Calculated properties

Crystal, Symmetry, Case, Theory, net μ_spin per cell [μ_B], Largest local magnetic moment (spin contribution) [μ_B]
Sn2Cr3Se8, C2/m, "neutral Cr vacancy (site 1 of 2), 26-atom cell", HSEsol, 13.7, 3.251